Q: What does rev-vdW-DF2 give for a Nb-for-W substitution (next to 3 S and 3 Te) in W2S2SeTe (space group P3m1, trigonal) (1 of 8 replaced)?
A: The substitution energy E_sub is -0.96 eV.

Task: estimate the DFT-PBEsol result for a Mn-for-Fe substitution in ScBi2FeO6 (space group R3, rhombohedral) (1 of 4 replaced) (remark: not the ground state).
Answer: substitution energy E_sub -0.96 eV